At the DFT-LDA level, K₂Ba₃Sr₂Ca (R3m, #160) (remark: doubtful: it includes the strain energy of another functional's geometry) shows an enthalpy of formation of 0.16 eV per atom.
According to WC, SiO2 (P6322) (remark: doubtful: it includes the strain energy of another functional's geometry) has an enthalpy of formation of -2.77 eV per atom. Measurements on SiO2 (α-quartz, P3121) find a formation enthalpy of -910.4 kJ/mol (single crystal, 298 K).
According to DFT-LDA, Pd4SiGe3 (I4mm) (remark: doubtful: it includes the strain energy of another functional's geometry) has an enthalpy of formation of -0.47 eV per atom.
At the PET-OMAD-S (machine-learned potential) level, a two-dimensional (2D) nanosheet of BiSbSeTe₂ (C2/m, #12) (1 layer) (remark: doubtful: it includes the strain energy of another functional's geometry) shows an enthalpy of formation of -0.22 eV per atom.
According to DFT (PBEsol), In₃AlGaP₃As₂ (Cm, #8) has an enthalpy of formation of -0.29 eV per atom.
According to MACE-MPA-0 (machine-learned potential), SrBi₂O₆ (P3̄1m, #162) has an enthalpy of formation of -1.54 eV per atom.
According to DFT (PBEsol), Ca2N (R-3m) has an enthalpy of formation of -0.86 eV per atom.
According to DFT (PBE), NbMoReS6 (Cm) (remark: doubtful: it includes the strain energy of another functional's geometry) has an enthalpy of formation of -0.91 eV per atom.
At the AM05 level, Sn3GeSi4C8 (R3m) (remark: doubtful: it includes the strain energy of another functional's geometry) shows an enthalpy of formation of 0.34 eV per atom.
At the DFT (PBE) level, InGaPSb (P3m1, #156) (remark: doubtful: it includes the strain energy of another functional's geometry) shows an enthalpy of formation of -0.06 eV per atom.
According to PET-OMat-S+D3(BJ) (machine-learned potential), Ga₂AlAsSb₂ (Imm2, #44) has an enthalpy of formation of -0.15 eV per atom.
At the DFT (PBEsol) level, Si₄GeC (Pm, #6) shows an enthalpy of formation of 0.36 eV per atom.